Simulation summary

1. Nb₂CN (Cmmm, orthorhombic), +2.25% shear strain between [010] and [001]: MS2 density of states within about 0.4 eV of the Fermi energy 0.383 states/eV per atom
2. NbZr₃N₄ (Imma, orthorhombic): DFT (PBE) formation energy from the elements -1.56 eV atom⁻¹
3. β-NaFeO2-type lithium indium selenide: DFT (PBEsol) directionally averaged hole effective mass (harmonic mean) 0.590 m₀
4. LaNi4Cu (P-6m2): DFT (PBE) (remark: doubtful: the run may have ended in a false, metastable or unconverged electronic or spin state) maximum local spin moment 0.025 Bohr magnetons
5. PdSe (P42/m), +3% biaxial strain in the (001) plane: PET-OMAD-S (machine-learned potential) E(ε) − E(0) 12.78 meV atom⁻¹, mean in-plane normal stress in the tension-positive convention 3.357 GPa
6. NiRu₄Si₁₀ (I4/m, tetragonal): DFT (PBEsol) average volume per atom 13.9 Å3/atom
7. HfTeF₂ (P4/mmm, tetragonal): DFT (PBEsol) (remark: doubtful) lattice parameter a 4.104 angstrom
8. ZnNi₄O₅ (Immm, orthorhombic), -1.5% biaxial strain in the (001) plane: DFT (PBEsol) calculated VBM–CBM gap 0.00 eV
9. ordered WS₀.₇₅Se₁.₂₅ (P3m1, trigonal), +2% biaxial strain in the (0001) plane, other dimensions held: GFN1-xTB (tight binding) CBM effective mass 0.63 m₀
10. lithium chloride (LiCl) (P6₃mc, hexagonal): DFT (PBEsol) static εr 4.6; vs lab value: LiCl (Fm-3m): static permittivity = 12 (table mostly at 300 K)
11. erbium niobate (ErNbO₄) (I4̄m2, tetragonal), +2% biaxial strain in the (001) plane: hybrid DFT (HSE06) calculated VBM–CBM gap 0.00 eV
12. KLiH2Te2 (Pm), -1.6% uniaxial strain along [001]: PW91 calculated VBM–CBM gap 2.27 eV